Computed values

HSE06 gives the (Pt_Si–In_Si) defect complex in diamond cubic Si (space group #227) (net spin 1 μB at charge 0 and 0 μB at charge -1) (remark: such energies were too low in their lab check) a vertical emission energy for radiative electron capture at charge state 0 of 0.28 eV, an E_opt (vertical), electron photoionization to the conduction band from charge -1 of 0.60 eV, a vertical emission energy for radiative hole capture at charge state -1 of 0.54 eV and a vertical photoionization energy for hole emission from charge state 0 of 0.86 eV.
PBEsol predicts that randomly placed Zn atoms on Al sites in NiAl (space group Pm-3m) (25.0 per 100 lattice sites, or 50% of the Al sites) has a typical d_NN(Al–Al) of 2.86 Å, a typical separation of Al from its nearest Zn neighbour of 2.84 Å, a typical separation of Al from its nearest Ni neighbour of 2.45 Å, a typical d_NN(Zn–Zn) of 2.83 Å, a typical separation of Zn from its nearest Ni neighbour of 2.47 Å and a typical d_NN(Ni–Ni) of 2.82 Å.